First-principles data

cubic Cu1 Mg2 Pt1 (Fm-3m, no. 225) was studied in SCAN+rVV10, where its atomic volume equals 15 Å³ per atom.
Within SCAN, tetragonal Cu1 Sr2 (I4/mcm, no. 140) is found to have an atomic volume of 35 Å³ per atom.